{"formula": "Al2 Au1 Sc1", "sg": "Cmcm, No. 63", "xc": "r²SCAN", "elastic constant C11 [GPa]": 210, "elastic constant C12 [GPa]": 56.9, "elastic constant C13 [GPa]": 95.9, "elastic constant C22 [GPa]": 222, "elastic constant C23 [GPa]": 71.2, "elastic constant C33 [GPa]": 148}
{"formula": "Sc2PtSi", "sg": "P21/m", "xc": "r²SCAN", "elastic constant C46 [GPa]": 3.6}
{"formula": "Fe1 Pt4", "sg": "C2, No. 5", "xc": "r²SCAN", "elastic constant C44 [GPa]": 85.9, "elastic constant C55 [GPa]": 70.9, "elastic constant C66 [GPa]": 48.2, "elastic constant C15 [GPa]": -15.8, "elastic constant C25 [GPa]": 5.3, "elastic constant C35 [GPa]": 15.1}
{"formula": "stannous sulfide (SnS)", "sg": "P-1, No. 2", "xc": "r2SCAN+rVV10", "elastic constant C44 [GPa]": 17.0, "elastic constant C55 [GPa]": 16.3, "elastic constant C66 [GPa]": 14.0, "elastic constant C14 [GPa]": 6.5, "elastic constant C15 [GPa]": 2.0, "elastic constant C16 [GPa]": -1.5}